Task: estimate the r2SCAN result for the (110) surface of IrZn3 [Pm-3m].
Answer: surface formation energy 1.34 J/m^2